Computed values

1. CoIr₃ (Pm3̄m, cubic): r²SCAN reflectivity for light of wavelength 450 nm 75 %, reflectivity for light of wavelength 550 nm 76 %, reflectivity for light of wavelength 633 nm 77 %, reflectivity for light of wavelength 650 nm 77 %
2. RbKGeBr₄ (I4mm, tetragonal): r2SCAN+rVV10 shifted to the HSE06 gap long-wavelength refractive index 2.21, high-frequency dielectric constant 4.90, optical constant n at 589 nm 2.27, birefringence Δn at long wavelengths 0.401, birefringence at a wavelength of 589 nm 0.385, lowest photon energy with direct absorption coefficient α_dir ≥ 1 μm⁻¹ 1.54 eV
3. La₂IrPd (Amm2, orthorhombic): r²SCAN absorptive part ε2 of the interband dielectric function averaged from 800 to 2500 nm 20
4. TaNb₃S₈ (R3̄m, rhombohedral): r2SCAN+rVV10 bulk modulus B 46 GPa
5. ClO2F (Cc): HSE06 calculated band gap Eg 5.28 eV
6. BaCoZnGa₂ (P4/mmm, tetragonal): r²SCAN interband ε2 at 0.5 eV 12, interband ε2 at 0.75 eV 9.8, interband ε2 at 1 eV 9.6, interband ε2 at 1.25 eV 14, interband ε2 at 1.5 eV 17, interband ε2 at 2 eV 25
7. SrYCuTe₂Se (Cmcm, orthorhombic): HSE06 calculated min. direct gap 1.69 eV, calculated SOC-corrected band gap 1.10 eV, calculated smallest same-k valence-to-conduction gap with SOC 1.57 eV
8. Sr₂CaMoO₆ (P2₁/c, monoclinic): r²SCAN valence-band hole effective mass at an angle of 3° to a 8.5 m_e, hole effective mass along b 12 m_e, hole eff. mass (3° from ab-plane normal) 16 m_e
9. Sr₃Pt₇Au₂ (R3̄m, rhombohedral): r²SCAN E_f -0.77 eV atom⁻¹
10. Sc₂CoCu₂ (I4/mmm, tetragonal): r²SCAN bulk modulus B 107 GPa
11. CsSb₂F₇ (C2/c, monoclinic): r²SCAN bulk modulus B 18 GPa
12. Na₃AgIn₂ (Fd3̄m, cubic): r²SCAN density of electronic states at εF 0.36 per eV per atom
13. C₁₇H₂₀AlNS (P1̄, triclinic): r2SCAN+rVV10 shifted to the HSE06 gap refractive index at 589 nm at 58° to the c axis 1.61, n(589 nm) at 27° from the a axis 1.88, refractive index for 589 nm light polarised at an angle of 24° to the b-axis 2.16
14. Sn₂TaS₂ (P6₃/mmc, hexagonal): r2SCAN+rVV10 average Bader charge of Sn 0.13 e, average Bader charge of Ta 1.78 e, average Bader charge of S -1.02 e
15. Ba2Pt6SiB (R-3m): r²SCAN Pt–B nearest-neighbor distance 2.20 Å, Pt–Si nearest-neighbor distance 2.50 Å, Ba–Pt nearest-neighbor distance 3.28 Å
16. Ce2Te4O11 (C2/c): r2SCAN+U linear pressure coefficient of Eg -98.3 meV/GPa, calculated ∂Eg/∂(ln V) 4.47 eV, calculated aV (lowest direct gap) 4.55 eV, relative change in magnetic moment per unit volumetric strain, (dM/M)/(dV/V) 0.03, bulk modulus (K) 45.5 GPa